Simulation summary

When Tl$_{2}$AgTaS$_{4}$ (Fddd) is calculated with r²SCAN+rVV10, the formation energy is -0.7 eV per atom.

When CaSiH$_{6}$ (C2/c) is calculated with GGA-PBE, the formation energy is -0.2 eV per atom.

When CuZn(OH)$_{4}$ (Pc) is calculated with r²SCAN+rVV10, the formation energy is -1.1 eV per atom.

We ran r²SCAN on Zr$_{4}$PtSi (P4/nbm) and found that its formation energy is -0.8 eV per atom.

When Th$_{2}$Ti$_{2}$Sn$_{2}$O$_{3}$ (I4/mmm) is calculated with r²SCAN, the formation energy is -2.2 eV per atom.

When Na$_{3}$BeCl$_{5}$ (Fm-3m) is calculated with r²SCAN+rVV10, the formation energy is -1.9 eV per atom.

We ran GGA-PBE on MoNi$_{8}$ (P-31m) and found that its formation energy is 0.0 eV per atom.

We ran r²SCAN+rVV10 on CsSrAs (P4/nmm) and found that its formation energy is -1.0 eV per atom.

When LaTh$_{2}$PS$_{4}$ (Pmc2$_{1}$) is calculated with r²SCAN, the formation energy is -2.1 eV per atom.

When iridarsenite (IrAs$_{2}$) is calculated with r²SCAN, the formation energy is -0.6 eV per atom.

We ran r²SCAN+rVV10 on Th3P4-type La$_{3}$Te$_{4}$ and found that its formation energy is -1.9 eV per atom.

We ran r²SCAN on Hf$_{2}$Pd$_{2}$Tl (P4/mbm) and found that its formation energy is -0.5 eV per atom.

When MnVF$_{4}$ (P2) is calculated with r²SCAN+U, the formation energy is -3.0 eV per atom.

When BaSe2 (I4/mcm) is calculated with HSE, the formation energy is -1.6 eV per atom.

We ran r²SCAN+rVV10 on KTiAs (P4/nmm) and found that its formation energy is -0.7 eV per atom.

We ran GGA-PBE on TaSi$_{2}$N$_{4}$ (P6$_{3}$/mmc) and found that its formation energy is -1.0 eV per atom.

When K$_{4}$Cr$_{5}$O$_{10}$ (R-3m) is calculated with r²SCAN, the formation energy is -2.1 eV per atom.

We ran r²SCAN+rVV10 on FeNbO4 (I-4m2) and found that its formation energy is -2.4 eV per atom.

When HfSeS (P3m1) is calculated with DFT-LDA, the formation energy is -1.5 eV per atom.

We ran GGA-PBE on ScMn6Ga2Ge4 (P6/mmm) and found that its formation energy is -0.2 eV per atom.

We ran r²SCAN on Cs$_{2}$ZrMo(CN)$_{6}$ (Fm-3m) and found that its formation energy is -0.4 eV per atom.

We ran GGA-PBE on K3BiO4 (P-1) and found that its formation energy is -1.3 eV per atom.

We ran GGA-PBE on Cs6Pd2Pt (P-6) and found that its formation energy is 0.0 eV per atom.

When BiHgOSF (P4/nmm) is calculated with optB86b-vdW, the formation energy is -1.1 eV per atom.